Computed values

[hybrid DFT (HSE06)] LiLaSe2 (R-3m): net magnetic moment = 0.00 μB per atom
[DFT (r2SCAN)] MgHg₂Se₃ (Imm2): net magnetic moment = 0.00 μB per atom
[r²SCAN+rVV10] TaNbMo (Fmm2): net magnetic moment = 0.00 μB per atom
[DFT (r2SCAN)] SmCoGe (Pnma) (remark: 4f moments left out): net magnetic moment = 0.00 μB per atom
[rev-vdW-DF2] 2H-tungsten ditelluride: net magnetic moment = 0.00 μB per atom
[DFT (r2SCAN)] VCoAs (Pnma): net magnetic moment = 0.00 μB per atom
[DFT (r2SCAN)] Zr3CuO (Cmcm): net magnetic moment = 0.00 μB per atom
[DFT (r2SCAN)] TaNb₂C₂ (C2/c): net magnetic moment = 0.00 μB per atom